Simulation summary

Calculations on an ordered monolayer of the phosphonic acid C6H7O3P (R-PO(OH)2 → RPO3H* + ½ H2, R = phenyl) on bare Cu(110) (3.19 molecules per nm², 2 per cell) with rev-vdW-DF2 (remark: this kind of calculation missed its lab check) yield a coating thickness t (highest atom of the surface before coating to highest atom of the monolayer, H ignored) of 6.5 Å.

Calculations on a Mn substitutional on Si in sinoite (disilicon dinitride oxide) (net spin 2 μB at charge +1 and 3 μB at charge 0) with DFT (r2SCAN) (remark: such values missed their lab check) yield a PL band width W(0 K) for electron capture by the +1 state of 0.57 eV.

With DFT (r2SCAN), we obtain for the 11 O atoms (those within 4 Å of the defect) at an O vacancy (charge +2; the missing O was bonded to 2 In, 1 Ga and 1 Zn; nearest metals Ga at 1.6 Å, Zn at 2.1 Å, In at 2.6 Å, In at 2.8 Å and Zn at 3.4 Å) in a-InGaZnO (In:Ga:Zn = 2:1:2) (remark: not checked against measurements; a learned potential made the glass; without the cell's charged background, about 0.2 eV higher per unit of positive charge) an average defect-induced change in the initial-state O 1s binding energy of the same atoms of 0.19 eV.

Calculations on NH2 adsorbed on a diamond (111) slab with each outermost C capped by one H (coverage 1.14 per nm², intact) with ωB97M-V//r2SCAN+rVV10 (remark: not checked against measurements; at best metastable, as a reacted form is lower in r2SCAN+rVV10) yield an adsorption energy (negative if bound) of -0.14 eV.

Calculations on a Ga atom (bonded to 4 O; 2.60 Å from the defect) at interstitial H (charge +1; as a hydroxyl; nearest metals Zn at 2.3 Å, Ga at 2.3 Å, Zn at 2.4 Å, Ga at 2.6 Å and Ga at 2.6 Å) in amorphous Ga-Zn oxide (Ga:Zn = 1:1) with DFT (r2SCAN) (remark: such values missed their lab check; a learned potential made the glass) yield a ⁷¹Ga quadrupolar coupling constant C_Q of -14.9 MHz and an asymmetry parameter η of the electric field gradient tensor of 0.83.

With r2SCAN+rVV10//rev-vdW-DF2, we obtain for *CoH(PF3)4 + *H → *Co(PF3)4 + *H2 on the mixed Co/Si-terminated CoSi2(110) surface (remark: this method puts whole depositions too far uphill) a ΔE_r (each adsorbed species calculated separately) of 0.55 eV.

With G0W0 from r2SCAN + r2SCAN relaxation energies, we obtain for a Ti substitutional in diamond-cubic germanium (space group No. 227) (remark: an unsure finite-size correction; spin-orbit coupling matters here, and is left out; less sure for a partly filled d or f shell; not converged with the cell's size; not checked against measurements) a charge-state transition level (0/1-) referenced to the VBM of 0.70 eV. Experiment gives Ge (Fd-3m) a defect level above the valence band of 0.028 eV (for Ti, single acceptor, 0/-, substitutional, corrected for Poole-Frenkel effect, DLTS).

Calculations on the aqueous oxidation of the Si-B bond of SiF3-BH3⁻ (a cluster model of boron-doped silicon) by peracetic acid (3 further explicit waters, etchant at 1 mol/L, multistep oxidation) with PBE0-D3(BJ)/SMD//B3LYP-D4 (remark: this method missed its lab check) yield an effective activation Gibbs energy at 25 °C (maximum rise above the lowest preceding minimum, reactants included) of 103.0 kJ/mol and a log10 of the pseudo-first-order Eyring rate constant per bond in s⁻¹ at 25 °C and 1 mol/L etchant of -5.3.

With ωB97X-D3(BJ), we obtain for an intermediate species in the vapor-phase ligand exchange of HfF4 with SnCl4 producing HfClF3 and SnCl3F (singlet, with both the old and the new bonds) a Sn-F bond distance (bond that forms during the reaction) of 2.39 Å and a Sn-F Mayer bond order (bond formed by the reaction) of 0.21.

With r2SCAN on HSE06 geometries, we obtain for Mg on B's site next to N on B's site in h-BN (space group P63/mmc) (at the measured lattice, charge +2, spin 1/2, about C1 symmetry, nucleus: N with 2 B at 1.39 to 1.42 Å and 1 Mg at 1.94 Å, 2.66 Å from the atom with the most spin) a quadrupolar coupling constant C_Q for nitrogen-14 of -1.73 MHz and a net spin within the atom's Voronoi cell of 0.185 electrons.

Calculations on a single Cu adatom on a 1-ML pseudomorphic Co overlayer on Rh(111) with DFT (PBEsol) (remark: the added element's arrangement is assumed) yield a nearest-neighbor Co distance at the lowest-energy site of 2.34 Å, an elevation above the unadsorbed surface's outermost atom at the energetically lowest site of 1.58 Å, a Bader charge at the most stable site of -0.08 e, a Hirshfeld spin moment (absolute value) of the adsorbed atom at its global-minimum adsorption site of 0.13 μ_B and a ΔE(hcp − fcc) of -0.019 eV.

Calculations on thermal ALD of NiAl on Al-terminated NiAl(100) from Ni(CH2CHCH2)2, then Al(CH3)3 (doses: 10 Pa for 2 s then 100 Pa for 10 s, with 5 s purges) with a mean-field microkinetic model on optB88-vdW//rev-vdW-DF2 (worse than guessing on published processes) (remark: this model missed its lab check; growth from the precursor alone may be false; the model has no sink for the precursor's carbon, so any that stays limits growth; no growth of NiAl, with solid C favoured; that may be false, as this functional puts deposition too far uphill; not yet steady) yield a net Al atom uptake per ALD cycle at 300 °C of 0.029 atoms/nm² and a net Ni atom uptake per ALD cycle at 300 °C of 0.00 atoms/nm².